Simulation summary

amorphous SiO2 with 4.1 OH per nm², reaction O-H* + Ru(EtCp)2 → O-Ru(EtCp)* + EtCpH (Ru(EtCp)2 = bis(ethylcyclopentadienyl)ruthenium) at a full inhibitor layer of dichlorodimethylsilane (bound by SiMe2Cl2 + H* → SiC2H6Cl* + HCl; 2.8 per nm²), less one molecule per cell,, 1.45 nm² cell / r²SCAN+rVV10 (remark: one patch of a glass that a learned potential made; the slab has a lower form) / Bader partial charge on the reacting O atom in the transition-state structure: -1.56 e / Bader partial charge on the reacting H atom in the transition-state structure: 0.24 e / Bader partial charge on the reacting Ru atom in the transition-state structure: 0.79 e / Bader partial charge on the reacting C atom in the transition-state structure: -0.13 e